Relaxed structures from a DFT study of these cases:
- an S vacancy with added NH near the interface of amorphous HfO2 on monolayer WS2
- an S vacancy near the interface of amorphous HfO2 on monolayer WS2

They can include metastable forms and reference structures, such as a clean host or a free molecule. Learned potentials proposed many of the starting structures, and made any amorphous part.

A periodic cell (H9Hf46NO96S31W16, charge +2), relaxed in r2SCAN+rVV10:
199
Lattice="12.6808 0 0 0 10.9819 0 0 0 19.6542" pbc="T T T"
S 4.229 1.478 1.287
S 1.053 1.476 1.49
S 7.412 1.485 1.494
S 10.577 1.501 1.545
S 2.636 4.213 1.494
S 5.83 4.217 1.475
S 9.008 4.224 1.516
S 12.149 4.222 1.5
S 1.065 6.961 1.484
S 4.23 6.957 1.485
S 7.415 6.971 1.489
S 10.579 6.966 1.486
S 2.655 9.716 1.472
S 5.815 9.727 1.503
S 12.167 9.731 1.472
S 8.986 9.752 1.51
W 2.718 0.605 3.004
W 5.74 0.612 3.012
W 4.238 3.223 2.995
W 2.653 6.042 3.045
W 5.823 6.046 3.036
W 1.076 8.798 3.03
W 4.233 8.79 3.04
W 7.385 8.803 3.044
W 10.587 8.805 3.033
W 8.978 0.585 3.075
W 12.171 0.561 3.063
W 1.055 3.304 3.059
W 7.406 3.316 3.052
W 10.581 3.329 3.097
W 8.989 6.061 3.059
W 12.166 6.057 3.055
N 4.224 1.482 3.97
S 1.099 1.463 4.589
S 7.345 1.489 4.611
S 10.575 1.479 4.649
S 2.682 4.184 4.587
S 5.793 4.197 4.58
S 8.977 4.244 4.64
S 12.177 4.247 4.64
S 1.085 6.971 4.603
S 4.244 6.957 4.6
S 7.392 6.976 4.606
S 10.574 6.981 4.606
S 2.67 9.744 4.579
S 8.982 9.698 4.576
S 12.178 9.694 4.586
S 5.791 9.752 4.597
H 3.133 2.333 6.456
H 8.998 10.099 6.729
O 2.546 1.97 7.129
H 11.243 7.408 7.054
H 9.088 3.395 7.185
O 11.982 10.667 7.276
O 12.143 2.56 7.387
H 6.363 5.39 7.437
O 12.156 7.492 7.362
O 9.232 10.761 7.388
Hf 10.78 1.188 7.59
O 1.675 4.72 7.628
O 6.76 6.268 7.565
O 3.7 6.614 7.628
O 5.347 3.823 7.783
O 9.024 2.781 7.937
O 4.362 9.755 7.864
O 1.971 9.736 7.982
O 5.196 1.058 8.269
Hf 3.675 4.754 8.327
O 11.062 4.972 8.349
Hf 3.172 0.426 8.391
Hf 0.01 9.264 8.414
Hf 1.07 2.894 8.46
O 7.627 8.95 8.492
Hf 0.143 5.82 8.571
Hf 6.64 2.562 8.691
Hf 3.308 8.184 8.678
Hf 6.044 10.17 8.89
O 1.346 7.488 9.063
O 7.542 0.657 9.263
O 1.198 1.081 9.261
Hf 7.265 7.01 9.28
O 9.171 6.401 9.444
O 10.767 8.816 9.417
Hf 9.164 10.027 9.436
O 10.546 0.688 9.475
O 3.018 3.165 9.564
O 7.525 4.366 9.562
Hf 9.663 4.372 9.632
O 5.362 8.055 9.602
O 0.606 4.239 9.903
O 3.781 5.515 10.196
O 3.252 0.11 10.349
O 0.5 9.688 10.356
O 5.993 2.514 10.547
O 12.249 6.519 10.457
O 11.18 3.163 10.603
O 3.116 8.239 10.796
O 5.851 10.538 10.818
O 8.504 8.511 10.869
O 8.612 2.631 11.033
Hf 10.269 7.32 10.971
O 6.575 6.193 11.113
Hf 1.228 0.484 11.206
Hf 0.93 7.92 11.195
Hf 4.695 6.941 11.341
O 8.934 10.906 11.336
Hf 10.368 1.545 11.36
O 10.309 5.31 11.404
Hf 7.161 1.043 11.464
Hf 3.036 3.939 11.485
Hf 6.919 4.137 11.585
Hf 12.248 4.652 11.69
Hf 4.115 10.145 11.923
O 1.593 5.356 11.975
O 1.868 2.263 12.091
O 11.7 8.242 12.146
O 12.116 0.729 12.217
O 4.963 4.234 12.309
O 5.324 8.567 12.516
O 2.124 10.209 12.497
Hf 8.327 9.266 12.791
O 9.349 7.364 13.013
O 1.567 7.844 13.047
O 4.606 0.614 13.081
O 6.925 2.413 13.069
O 8.268 4.654 13.064
O 3.828 6.529 13.17
O 7.202 10.848 13.211
O 9.877 1.668 13.333
O 12.371 3.525 13.387
O 12.25 6.096 13.625
O 10.023 9.799 13.554
O 2.878 3.974 13.698
Hf 1.879 6.035 14.003
Hf 11.133 7.905 14.089
Hf 11.252 0.329 14.173
Hf 1.409 2.555 14.163
O 6.1 5.923 14.223
Hf 8.611 2.998 14.317
Hf 8.132 6.26 14.425
Hf 5.11 7.717 14.371
O 7.266 8.29 14.425
Hf 1.681 9.414 14.404
Hf 5.978 0.867 14.487
Hf 4.73 4.43 14.485
O 12.325 9.55 14.585
O 1.792 0.512 14.685
O 3.648 9.09 14.838
O 4.877 2.477 15.182
Hf 11.643 4.748 15.181
O 10.069 6.135 15.155
O 1.022 4.531 15.328
O 12.525 1.733 15.381
O 1.483 7.496 15.39
O 10.263 3.243 15.496
O 3.517 5.778 15.502
O 7.606 1.762 15.566
O 7.886 4.504 15.551
O 5.795 10.272 15.701
O 10.263 0.513 15.85
O 9.998 8.685 15.913
O 2.353 2.567 16.132
O 12.071 6.559 16.365
O 5.323 7.769 16.392
O 7.934 6.912 16.515
O 5.37 4.481 16.65
Hf 7.171 8.876 16.608
Hf 1.363 0.695 16.739
O 1.728 9.643 16.653
Hf 3.979 9.486 16.864
Hf 11.305 2.075 17.067
Hf 4.315 2.429 17.142
Hf 10.257 7.078 17.126
O 11.911 4.085 17.179
O 8.166 10.497 17.22
O 3.421 0.502 17.333
Hf 1.313 3.965 17.304
Hf 0.914 7.705 17.254
Hf 7.272 5.055 17.364
Hf 10.347 10.15 17.388
O 12.155 0.101 17.452
Hf 7.83 1.537 17.532
Hf 3.885 5.964 17.474
O 3.15 7.895 17.832
O 1.703 5.902 17.877
O 5.886 1.528 17.956
O 0.628 2.203 18.038
O 11.705 8.416 17.966
O 3.33 3.974 18.095
O 9.828 1.268 18.235
O 7.882 3.419 18.197
O 5.743 9.407 18.17
O 9.26 5.631 18.263
O 9.073 8.477 18.308
H 5.936 10.293 18.515
H 9.644 4.816 18.605
O 5.742 6.118 18.561
H 5.901 7.003 18.913
H 8.974 8.244 19.235

A periodic cell (H9Hf46NO96S31W16), relaxed in r2SCAN+rVV10:
199
Lattice="12.6808 0 0 0 10.9819 0 0 0 19.6542" pbc="T T T"
S 2.371 1.458 1.356
S 11.882 1.449 1.521
S 8.666 1.458 1.516
S 0.796 4.189 1.513
S 7.086 4.207 1.545
S 10.284 4.182 1.516
S 8.667 6.943 1.52
S 11.876 6.928 1.484
S 2.371 6.95 1.527
S 0.793 9.713 1.482
S 3.958 9.719 1.532
S 10.28 9.705 1.504
S 5.508 1.463 1.554
S 3.934 4.21 1.569
S 5.497 6.98 1.593
S 7.094 9.707 1.558
W 0.865 0.586 3.045
W 11.886 8.776 3.032
W 7.103 0.546 3.113
W 10.271 0.544 3.065
W 3.846 0.597 3.07
W 2.353 3.186 3.069
W 5.515 3.292 3.122
W 8.69 3.289 3.082
W 11.879 3.285 3.08
W 0.784 6.028 3.071
W 3.923 6.04 3.131
W 7.1 6.038 3.113
W 10.277 6.028 3.057
W 2.36 8.79 3.071
W 5.52 8.806 3.131
W 8.69 8.776 3.079
N 2.339 1.453 4.101
S 11.889 1.435 4.632
S 0.796 4.17 4.639
S 10.289 4.206 4.638
S 8.71 6.95 4.645
S 11.859 6.947 4.595
S 0.791 9.725 4.601
S 10.311 9.671 4.585
S 5.465 1.45 4.668
S 8.7 1.468 4.657
S 3.9 4.165 4.686
S 7.118 4.205 4.667
S 2.333 6.967 4.662
S 5.519 6.959 4.689
S 7.124 9.699 4.683
S 3.895 9.752 4.661
H 9.686 10.1 6.669
H 12.026 7.28 6.923
H 5.698 1.269 7.091
O 3.138 1.849 7.196
H 9.726 3.42 7.162
H 7.031 5.429 7.329
O 12.6 10.587 7.323
O 0.073 2.556 7.422
O 0.162 7.392 7.428
O 9.824 10.759 7.36
Hf 11.448 1.142 7.507
O 7.412 6.295 7.543
O 4.364 6.571 7.544
O 2.319 4.688 7.631
O 6.089 3.806 7.75
O 9.625 2.848 7.944
O 4.958 9.723 7.887
O 5.895 1.078 8.028
O 2.546 9.587 7.952
Hf 4.344 4.692 8.201
Hf 3.581 0.302 8.312
Hf 1.796 2.782 8.319
O 11.75 4.908 8.41
Hf 0.6 9.167 8.449
O 8.241 8.927 8.483
Hf 0.837 5.735 8.61
Hf 7.432 2.675 8.679
Hf 3.97 8.069 8.683
Hf 6.666 10.107 8.836
O 2.025 7.386 9.122
O 8.112 0.656 9.213
O 1.729 1.023 9.293
Hf 7.891 6.978 9.28
O 11.122 0.713 9.418
O 9.825 6.407 9.423
O 11.367 8.825 9.427
Hf 9.772 10.043 9.401
O 3.72 3.167 9.508
Hf 10.307 4.385 9.647
O 8.146 4.457 9.564
O 5.986 8.007 9.59
O 1.413 4.186 10.027
O 4.34 5.588 10.054
O 3.845 0.097 10.297
O 0.157 6.5 10.443
O 1.152 9.611 10.372
O 6.619 2.544 10.472
O 11.818 3.184 10.617
O 6.45 10.541 10.745
O 3.761 8.206 10.841
O 9.216 2.634 10.923
O 9.114 8.519 10.852
Hf 10.88 7.332 10.97
O 7.218 6.22 11.131
Hf 1.827 0.458 11.216
Hf 1.581 7.831 11.22
Hf 10.977 1.549 11.303
Hf 3.452 4.005 11.325
O 9.522 10.922 11.293
Hf 7.743 1.052 11.407
O 10.914 5.317 11.428
Hf 5.296 6.823 11.39
Hf 7.477 4.161 11.569
Hf 0.173 4.671 11.686
Hf 4.709 10.093 11.836
O 2.171 5.552 11.959
O 2.45 2.273 12.061
O 12.316 8.223 12.142
O 0.018 0.719 12.182
O 5.49 4.43 12.168
O 5.962 8.547 12.463
O 2.766 10.228 12.512
Hf 8.919 9.285 12.766
O 5.232 0.561 13.013
O 7.492 2.452 12.998
O 8.846 4.67 13.027
O 9.949 7.383 13
O 2.165 7.896 13.09
O 7.816 10.889 13.175
O 10.465 1.7 13.273
O 4.426 6.587 13.256
O 0.31 3.563 13.375
O 10.62 9.823 13.512
O 3.431 4.039 13.611
O 0.175 6.133 13.668
Hf 2.451 6.078 14.033
Hf 11.838 0.363 14.15
Hf 2.016 2.59 14.144
Hf 11.726 7.94 14.08
O 6.688 5.976 14.2
Hf 9.198 3.015 14.28
Hf 6.547 0.871 14.444
Hf 5.277 4.509 14.433
Hf 8.731 6.28 14.404
Hf 5.752 7.815 14.363
O 7.892 8.32 14.42
Hf 2.28 9.452 14.418
O 0.236 9.595 14.559
O 2.399 0.545 14.671
O 4.232 9.094 14.859
O 5.444 2.516 15.08
O 10.67 6.169 15.147
Hf 12.229 4.773 15.201
O 0.435 1.755 15.342
O 1.605 4.549 15.332
O 2.036 7.53 15.422
O 8.186 1.777 15.508
O 10.85 3.261 15.453
O 8.485 4.524 15.507
O 4.043 5.735 15.533
O 6.387 10.249 15.638
O 10.844 0.537 15.815
O 10.605 8.706 15.888
O 2.946 2.602 16.101
O 12.655 6.541 16.44
O 5.917 7.776 16.396
O 8.529 6.918 16.487
O 5.965 4.495 16.576
Hf 7.762 8.877 16.642
Hf 1.966 0.724 16.723
O 2.319 9.672 16.668
Hf 4.569 9.501 16.877
Hf 11.899 2.08 17.048
Hf 4.918 2.48 17.069
Hf 10.838 7.111 17.129
O 8.754 10.522 17.149
O 12.495 4.079 17.171
O 4.032 0.536 17.278
Hf 1.904 3.985 17.307
Hf 7.881 5.056 17.338
Hf 1.496 7.725 17.291
O 0.066 0.118 17.398
Hf 10.934 10.18 17.38
Hf 8.432 1.55 17.483
Hf 4.475 5.975 17.478
O 3.735 7.903 17.822
O 6.486 1.572 17.866
O 2.292 5.918 17.884
O 1.223 2.209 18.005
O 12.263 8.466 17.954
O 8.535 3.423 18.123
O 3.925 3.985 18.058
O 10.429 1.253 18.198
O 9.836 5.66 18.244
O 6.321 9.457 18.157
O 9.597 8.513 18.266
O 6.345 6.017 18.529
H 6.506 10.319 18.562
H 10.211 4.901 18.707
H 6.472 6.668 19.232
H 9.472 8.325 19.204

A periodic cell (H9Hf46NO96S31W16), relaxed in r2SCAN+rVV10:
199
Lattice="12.6808 0 0 0 10.9819 0 0 0 19.6542" pbc="T T T"
S 2.343 1.647 1.336
S 8.651 1.641 1.511
S 11.858 1.635 1.518
S 5.491 1.651 1.522
S 0.763 4.368 1.51
S 3.909 4.394 1.55
S 7.074 4.381 1.539
S 10.263 4.355 1.523
S 2.341 7.128 1.509
S 8.647 7.112 1.512
S 11.848 7.1 1.477
S 0.766 9.897 1.462
S 3.932 9.901 1.507
S 7.074 9.893 1.535
S 10.257 9.89 1.482
S 5.478 7.156 1.57
W 0.844 0.768 3.03
W 3.829 0.789 3.038
W 2.332 8.971 3.049
W 11.861 8.956 3.012
W 7.075 0.732 3.093
W 10.251 0.723 3.059
W 2.329 3.368 3.054
W 5.492 3.47 3.102
W 8.667 3.466 3.085
W 11.855 3.462 3.087
W 0.759 6.208 3.064
W 3.898 6.223 3.112
W 7.076 6.217 3.102
W 10.253 6.205 3.056
W 5.497 8.988 3.103
W 8.669 8.955 3.056
N 2.322 1.635 4.079
S 5.439 1.633 4.648
S 11.876 1.606 4.642
S 0.779 4.35 4.639
S 10.264 4.385 4.643
S 8.681 7.134 4.635
S 11.836 7.135 4.585
S 2.313 7.152 4.645
S 10.287 9.846 4.564
S 0.766 9.904 4.582
S 3.865 9.951 4.627
S 8.672 1.637 4.651
S 3.878 4.344 4.666
S 7.085 4.383 4.659
S 5.491 7.143 4.671
S 7.106 9.883 4.652
H 5.411 9.006 6.625
H 9.616 10.086 6.701
H 12.072 7.235 6.904
O 3.097 1.791 7.084
H 9.73 3.314 7.152
H 7.054 5.361 7.396
O 0.209 7.326 7.414
O 12.678 10.597 7.398
O 9.874 10.703 7.393
O 5.192 9.406 7.476
Hf 11.458 1.128 7.572
O 7.359 6.262 7.585
O 4.341 6.62 7.594
O 0.144 2.473 7.693
O 6.032 3.78 7.726
O 2.336 4.593 7.661
O 9.679 2.74 7.936
O 2.645 9.521 7.878
Hf 3.799 0.249 8.019
O 5.82 0.932 8.111
Hf 4.35 4.742 8.191
Hf 1.947 2.678 8.414
O 11.727 4.873 8.386
Hf 0.663 9.11 8.431
O 8.168 8.95 8.499
Hf 0.823 5.65 8.593
Hf 7.248 2.505 8.655
Hf 3.952 8.089 8.807
Hf 6.591 10.18 8.942
O 2.024 7.331 9.136
O 8.117 0.62 9.253
Hf 7.856 7.033 9.28
O 2.297 0.91 9.432
O 9.763 6.326 9.415
O 11.376 8.769 9.394
Hf 9.753 9.995 9.412
O 11.127 0.66 9.463
O 3.79 3.162 9.509
O 8.129 4.259 9.539
Hf 10.264 4.319 9.606
O 5.944 7.917 9.681
O 4.524 10.254 9.735
O 1.442 4.114 10.073
O 4.288 5.559 10.072
O 0.133 6.417 10.412
O 1.186 9.564 10.357
O 6.577 2.44 10.519
O 11.8 3.131 10.608
O 9.123 8.461 10.828
Hf 10.858 7.272 10.932
O 6.782 10.293 10.931
O 3.728 8.051 10.959
O 9.203 2.591 11.052
O 7.255 6.137 11.106
Hf 1.561 7.725 11.222
Hf 1.741 0.386 11.291
Hf 10.932 1.518 11.336
Hf 3.395 3.977 11.306
O 9.532 10.873 11.319
O 10.879 5.259 11.408
Hf 5.314 6.667 11.429
Hf 7.747 1.017 11.503
Hf 7.494 4.094 11.543
Hf 0.127 4.619 11.682
Hf 4.865 9.899 11.715
O 2.126 5.555 11.962
O 2.421 2.218 12.054
O 5.48 4.441 12.149
O 12.299 8.158 12.112
O 12.659 0.659 12.204
O 2.917 10.271 12.391
O 5.987 8.416 12.499
Hf 8.878 9.249 12.746
O 5.393 0.473 12.833
O 8.831 4.633 13.045
O 9.917 7.347 12.988
O 7.444 2.45 13.054
O 2.138 7.909 13.086
O 10.462 1.666 13.318
O 4.394 6.524 13.3
O 7.946 10.913 13.318
O 0.278 3.525 13.375
O 10.599 9.758 13.509
O 3.398 4.005 13.584
O 0.152 6.103 13.669
Hf 2.42 6.058 14.036
Hf 1.985 2.564 14.136
Hf 11.698 7.913 14.059
Hf 11.785 0.305 14.184
O 6.67 5.919 14.213
Hf 9.166 2.983 14.301
Hf 6.514 0.835 14.433
Hf 5.245 4.465 14.421
Hf 8.714 6.247 14.403
Hf 5.722 7.741 14.403
O 7.862 8.282 14.431
Hf 2.291 9.438 14.394
O 0.238 9.558 14.529
O 2.386 0.519 14.621
O 4.224 9.062 14.86
O 5.381 2.461 15.059
O 10.654 6.159 15.148
Hf 12.202 4.751 15.209
O 0.412 1.703 15.343
O 1.579 4.521 15.324
O 2.029 7.51 15.414
O 8.131 1.767 15.539
O 10.833 3.234 15.473
O 8.489 4.503 15.527
O 4.014 5.677 15.548
O 6.352 10.223 15.651
O 10.8 0.506 15.841
O 10.597 8.695 15.905
O 2.912 2.57 16.09
O 12.643 6.509 16.447
O 5.895 7.734 16.421
O 8.509 6.899 16.499
O 5.947 4.441 16.574
Hf 7.742 8.856 16.637
O 2.299 9.651 16.634
Hf 1.933 0.698 16.705
Hf 4.549 9.48 16.882
Hf 11.871 2.055 17.053
Hf 4.895 2.449 17.065
Hf 10.826 7.093 17.131
O 12.48 4.051 17.176
O 8.726 10.493 17.185
O 3.999 0.507 17.27
Hf 1.884 3.955 17.302
Hf 7.857 5.031 17.346
Hf 1.481 7.699 17.284
O 0.043 0.088 17.398
Hf 10.909 10.154 17.413
Hf 8.397 1.526 17.502
Hf 4.446 5.94 17.486
O 3.703 7.88 17.818
O 6.451 1.544 17.885
O 2.273 5.887 17.886
O 1.203 2.175 17.998
O 12.262 8.44 17.961
O 8.501 3.402 18.144
O 3.897 3.945 18.059
O 10.408 1.237 18.212
O 9.818 5.638 18.24
O 6.297 9.419 18.165
O 9.605 8.488 18.289
O 6.307 5.982 18.54
H 6.489 10.273 18.579
H 10.194 4.882 18.707
H 6.435 6.668 19.21
H 9.464 8.262 19.216

A periodic cell (H9Hf46NO96S31W16, charge +2), relaxed in HSE06+D3(BJ):
199
Lattice="12.6808 0 0 0 10.9819 0 0 0 19.6542" pbc="T T T"
S 4.225 1.444 1.28
S 1.039 1.446 1.482
S 7.404 1.456 1.5
S 10.561 1.469 1.541
S 2.628 4.184 1.482
S 5.822 4.185 1.481
S 8.995 4.199 1.516
S 12.131 4.199 1.488
S 1.049 6.932 1.476
S 4.223 6.921 1.483
S 7.404 6.941 1.498
S 10.561 6.941 1.492
S 2.646 9.678 1.461
S 5.808 9.689 1.502
S 8.968 9.721 1.523
S 12.148 9.702 1.47
W 12.156 0.529 3.045
W 2.713 0.57 2.972
W 5.728 0.579 2.997
W 4.224 3.185 2.982
W 1.043 3.285 3.028
W 7.397 3.286 3.042
W 2.637 6.011 3.021
W 5.812 6.012 3.028
W 12.152 6.029 3.036
W 1.062 8.771 3.007
W 4.221 8.753 3.023
W 7.372 8.77 3.041
W 10.574 8.778 3.028
W 8.966 0.556 3.067
W 10.571 3.3 3.076
W 8.978 6.033 3.052
N 4.212 1.449 3.932
S 1.094 1.443 4.536
S 2.663 4.16 4.548
S 2.656 9.711 4.541
S 7.334 1.459 4.584
S 10.569 1.454 4.615
S 5.779 4.162 4.555
S 8.972 4.212 4.614
S 12.168 4.218 4.602
S 1.071 6.944 4.567
S 4.224 6.921 4.571
S 7.379 6.941 4.588
S 10.568 6.952 4.585
S 5.773 9.716 4.569
S 8.971 9.67 4.563
S 12.171 9.668 4.561
H 2.255 1.91 6.287
H 9.034 10.109 6.718
H 11.262 7.438 7.027
O 2.554 2.075 7.187
H 9.09 3.413 7.176
O 11.957 10.669 7.255
O 12.155 2.543 7.366
O 12.162 7.521 7.352
O 9.22 10.776 7.379
H 6.365 5.418 7.475
Hf 10.774 1.196 7.584
O 6.797 6.281 7.568
O 1.633 4.74 7.654
O 3.672 6.613 7.657
O 5.373 3.873 7.82
O 9.032 2.799 7.921
O 4.347 9.806 7.88
O 1.965 9.8 7.984
O 5.2 1.087 8.3
Hf 3.653 4.734 8.315
Hf 3.168 0.49 8.42
O 11.073 4.992 8.359
Hf 0.009 9.296 8.415
Hf 1.024 2.918 8.51
O 7.619 8.978 8.507
Hf 0.141 5.859 8.581
Hf 6.642 2.591 8.701
Hf 3.296 8.219 8.658
Hf 6.037 10.203 8.895
O 1.325 7.547 9.054
O 7.544 0.671 9.273
O 1.165 1.11 9.312
Hf 7.267 7.041 9.28
O 10.765 8.833 9.415
Hf 9.163 10.046 9.437
O 10.539 0.707 9.469
O 9.167 6.414 9.456
O 2.996 3.152 9.557
O 7.553 4.356 9.584
Hf 9.677 4.393 9.643
O 5.351 8.067 9.585
O 0.599 4.283 9.93
O 3.777 5.483 10.2
O 3.244 0.136 10.366
O 0.488 9.718 10.362
O 12.266 6.55 10.475
O 6.011 2.529 10.56
O 11.183 3.182 10.619
O 3.109 8.244 10.765
O 5.852 10.55 10.822
O 8.517 8.527 10.873
Hf 10.278 7.339 10.966
O 8.621 2.633 11.059
O 6.552 6.196 11.089
Hf 1.228 0.496 11.232
Hf 0.93 7.962 11.199
Hf 4.677 6.95 11.312
O 8.943 10.916 11.339
Hf 10.372 1.558 11.364
O 10.322 5.335 11.402
Hf 7.171 1.055 11.466
Hf 3.045 3.936 11.501
Hf 6.925 4.146 11.595
Hf 12.255 4.677 11.712
Hf 4.122 10.166 11.929
O 1.6 5.337 12.001
O 1.879 2.267 12.112
O 11.7 8.26 12.148
O 12.114 0.747 12.228
O 4.972 4.215 12.324
O 5.292 8.561 12.508
O 2.131 10.194 12.495
Hf 8.34 9.28 12.793
O 9.353 7.383 13.017
O 1.581 7.84 13.043
O 4.617 0.626 13.084
O 6.941 2.418 13.079
O 8.273 4.666 13.076
O 3.838 6.512 13.151
O 7.202 10.852 13.203
O 9.888 1.681 13.337
O 12.382 3.541 13.399
O 12.256 6.108 13.64
O 10.026 9.811 13.565
O 2.889 3.976 13.707
Hf 1.885 6.038 14.002
Hf 11.134 7.928 14.082
Hf 11.258 0.342 14.176
Hf 1.414 2.566 14.172
O 6.113 5.929 14.223
Hf 8.628 3.012 14.322
Hf 8.145 6.276 14.437
Hf 5.1 7.705 14.355
O 7.262 8.298 14.416
Hf 1.686 9.413 14.404
Hf 5.992 0.887 14.479
Hf 4.738 4.44 14.482
O 12.335 9.567 14.562
O 1.789 0.511 14.685
O 3.652 9.086 14.835
O 4.89 2.487 15.187
Hf 11.657 4.762 15.199
O 10.091 6.167 15.162
O 1.035 4.531 15.334
O 12.534 1.736 15.384
O 1.456 7.503 15.384
O 10.278 3.26 15.494
O 3.535 5.807 15.489
O 7.62 1.773 15.567
O 7.91 4.528 15.558
O 5.795 10.294 15.696
O 10.277 0.523 15.855
O 10.058 8.692 15.92
O 2.36 2.562 16.132
O 12.089 6.51 16.432
O 5.321 7.788 16.38
O 7.939 6.946 16.527
O 5.38 4.501 16.643
Hf 7.143 8.899 16.587
O 1.742 9.643 16.649
Hf 1.375 0.695 16.736
Hf 3.976 9.483 16.857
Hf 11.32 2.069 17.067
Hf 4.326 2.42 17.141
Hf 10.289 7.094 17.142
O 11.93 4.059 17.185
O 8.176 10.484 17.223
O 3.427 0.504 17.333
Hf 1.325 3.957 17.308
Hf 0.936 7.692 17.261
Hf 7.287 5.066 17.366
Hf 10.367 10.156 17.388
O 12.167 0.109 17.457
Hf 7.845 1.535 17.53
Hf 3.896 5.958 17.467
O 3.154 7.89 17.828
O 1.736 5.889 17.883
O 5.901 1.53 17.954
O 0.653 2.193 18.041
O 11.757 8.418 17.968
O 3.348 3.966 18.083
O 9.835 1.268 18.232
O 7.885 3.421 18.183
O 5.734 9.429 18.161
O 9.273 5.635 18.256
O 9.167 8.499 18.348
H 5.92 10.32 18.483
H 9.655 4.817 18.582
O 5.747 6.114 18.563
H 5.91 6.988 18.927
H 9.131 8.299 19.281
